Computed values

Formula & Space group & Functional & Average DOS within approximately ±0.2 eV of the Fermi level [states/eV per atom] \\
\hline
WHfTe4 & P3m1 & GGA-PBE & 0.311 \\